compound, space group, case, method, remark, E_surf [J/m^2]
CrRh2, P63/mmc, "(10-10) surface, 4.6 Å film", DFT (PBEsol), doubtful, 2.82
Nb4Pt, Fmmm, "(100) surface, 6.9 Å film", r²SCAN+SOC, doubtful: it includes the strain energy of another functional's geometry, 2.65
scandium copper silicide (Sc3Cu4Si2), No. 189, "(10-10) slab, t_film = 11.0 Å", MACE-MPA-0 (machine-learned potential), -, 1.67
cesium potassium cadmium fluoride (CsK2CdF5), No. 71, "(010) slab, t_film = 9.6 Å", HSEsol, doubtful: it includes the strain energy of another functional's geometry, 0.46